DFT results

[r2SCAN] amorphous InGaZnO4 (cooled at 3 K/ps), O atom (of a hydroxyl; neighbours Ga at 1.90 Å (which has 4 O), Ga at 2.03 Å (5 O); H at 0.978 Å; 0.98 Å from the defect) at interstitial H (charge +1; as a hydroxyl; nearest metals Ga at 2.3 Å, Ga at 2.4 Å, In at 2.6 Å, Ga at 3.0 Å and Ga at 3.0 Å) (remark: not checked against measurements; a learned potential made the glass; without the cell's charged background, about 0.2 eV higher per unit of positive charge; with the core hole its sign may differ): initial-state O 1s binding-energy shift (relative to its element's mean in the defect-free film) = 0.61 eV, initial-state O 1s binding-energy shift (relative to the same atom without the defect) = 1.06 eV
[r2SCAN] amorphous oxide with a metal composition of In:Ga:Zn = 1:3:2, O atom (bonded to 1 In and 2 Ga; 2.45 Å from the defect) at an O vacancy holding two H (charge +2; as one H on metal and a hydroxyl; the missing O was bonded to 2 In and 1 Ga; nearest metals Ga at 1.9 Å, In at 2.1 Å, In at 2.2 Å, Ga at 3.2 Å and Ga at 3.2 Å) (remark: not checked against measurements; a learned potential made the glass; without the cell's charged background, about 0.2 eV higher per unit of positive charge; with the core hole its sign may differ): initial-state O 1s binding-energy shift (relative to its element's mean in the defect-free film) = 0.75 eV, initial-state O 1s binding-energy shift (relative to the same atom without the defect) = 0.70 eV